First-principles data

r²SCAN+rVV10 gives the 121Sb Mössbauer resonance in Sn2Zn2SbAs3 in C2 a δ(Sb) relative to InSb of 0.14 mm/s, a Sb quadrupole coupling constant of 11.84 mm/s, an antimony electric field gradient (Vzz) of -27.0 ×10²¹ V/m² and a (Vxx − Vyy)/Vzz at the Sb site of 0.59.
r2SCAN predicts that the 121Sb Mössbauer resonance in Pt5Pd2Sb in Pbam has a δ(Sb) relative to InSb of 1.86 mm/s, a Sb quadrupole coupling constant of 2.18 mm/s, an antimony electric field gradient (Vzz) of -4.98 ×10²¹ V/m² and a (Vxx − Vyy)/Vzz at the Sb site of 0.70.
r2SCAN gives the 121Sb Mössbauer spectrum of Tl3Cd2SbO6 in C2/m a δ(Sb) relative to InSb of 7.14 mm/s, a Sb quadrupole coupling constant of -2.01 mm/s, an antimony electric field gradient (Vzz) of 4.57 ×10²¹ V/m² and a (Vxx − Vyy)/Vzz at the Sb site of 0.54.
r²SCAN+rVV10 predicts that the 121Sb Mössbauer resonance in CuAg2SbSe4 in I-42m has a δ(Sb) relative to InSb of -1.13 mm/s, a Sb quadrupole coupling constant of -0.31 mm/s, an antimony electric field gradient (Vzz) of 0.71 ×10²¹ V/m² and a (Vxx − Vyy)/Vzz at the Sb site of 0.00.
r2SCAN gives the 121Sb Mössbauer resonance in Sc3SbS in C2/c a δ(Sb) relative to InSb of 1.34 mm/s, a Sb quadrupole coupling constant of -4.36 mm/s, an antimony electric field gradient (Vzz) of 9.94 ×10²¹ V/m² and a (Vxx − Vyy)/Vzz at the Sb site of 0.21.
r2SCAN predicts that the 121Sb Mössbauer resonance in InNi4Sb in Cmcm has a δ(Sb) relative to InSb of 2.40 mm/s, a Sb quadrupole coupling constant of -2.75 mm/s, an antimony electric field gradient (Vzz) of 6.28 ×10²¹ V/m² and a (Vxx − Vyy)/Vzz at the Sb site of 0.59.
r2SCAN predicts that the 121Sb Mössbauer spectrum of Ni8Si2Sb in C2/m has a δ(Sb) relative to InSb of 2.99 mm/s, a Sb quadrupole coupling constant of -7.53 mm/s, an antimony electric field gradient (Vzz) of 17.2 ×10²¹ V/m² and a (Vxx − Vyy)/Vzz at the Sb site of 0.42.
r2SCAN gives the 121Sb Mössbauer resonance in CrSbTe in P213 a δ(Sb) relative to InSb of -0.57 mm/s, a Sb quadrupole coupling constant of -20.67 mm/s, an antimony electric field gradient (Vzz) of 47.1 ×10²¹ V/m² and a (Vxx − Vyy)/Vzz at the Sb site of 0.00.
r²SCAN+rVV10 gives the 121Sb Mössbauer spectrum of BaMn2Sb2 in I4/mmm a δ(Sb) relative to InSb of 1.20 mm/s, a Sb quadrupole coupling constant of -0.07 mm/s, an antimony electric field gradient (Vzz) of 0.148 ×10²¹ V/m² and a (Vxx − Vyy)/Vzz at the Sb site of 0.00.
r²SCAN+rVV10 gives the 121Sb Mössbauer spectrum of Y6CuSb2 in P-62m a δ(Sb) relative to InSb of 1.76 mm/s, a Sb quadrupole coupling constant of 1.21 mm/s, an antimony electric field gradient (Vzz) of -2.75 ×10²¹ V/m² and a (Vxx − Vyy)/Vzz at the Sb site of 0.00.
r2SCAN predicts that the 121Sb Mössbauer resonance in MnLiSb in P4/nmm has a δ(Sb) relative to InSb of 1.81 mm/s, a Sb quadrupole coupling constant of 0.87 mm/s, an antimony electric field gradient (Vzz) of -1.99 ×10²¹ V/m² and a (Vxx − Vyy)/Vzz at the Sb site of 0.00.
r2SCAN predicts that the 121Sb Mössbauer resonance in Hf6BSb2 in P-62m has a δ(Sb) relative to InSb of 2.52 mm/s, a Sb quadrupole coupling constant of 0.68 mm/s, an antimony electric field gradient (Vzz) of -1.56 ×10²¹ V/m² and a (Vxx − Vyy)/Vzz at the Sb site of 0.00.
r²SCAN+rVV10 gives the 121Sb Mössbauer resonance in IrSr2SbN in P4/mmm a δ(Sb) relative to InSb of -0.07 mm/s, a Sb quadrupole coupling constant of -15.20 mm/s, an antimony electric field gradient (Vzz) of 34.7 ×10²¹ V/m² and a (Vxx − Vyy)/Vzz at the Sb site of 0.00.
r²SCAN+rVV10 gives the 121Sb Mössbauer spectrum of Tl3LaSb2Se6 in C2/m a δ(Sb) relative to InSb of -7.85 mm/s, a Sb quadrupole coupling constant of 0.91 mm/s, an antimony electric field gradient (Vzz) of -2.07 ×10²¹ V/m² and a (Vxx − Vyy)/Vzz at the Sb site of 0.34.
r²SCAN+rVV10 predicts that the 121Sb Mössbauer resonance in SnSrSb2 in I4/mcm has a δ(Sb) relative to InSb of -0.58 mm/s, a Sb quadrupole coupling constant of 15.93 mm/s, an antimony electric field gradient (Vzz) of -36.3 ×10²¹ V/m² and a (Vxx − Vyy)/Vzz at the Sb site of 0.32.
r²SCAN+rVV10 predicts that the 121Sb Mössbauer resonance in LaSbAs2 in Cm has a δ(Sb) relative to InSb of -1.86 mm/s, a Sb quadrupole coupling constant of 8.79 mm/s, an antimony electric field gradient (Vzz) of -20.0 ×10²¹ V/m² and a (Vxx − Vyy)/Vzz at the Sb site of 0.49.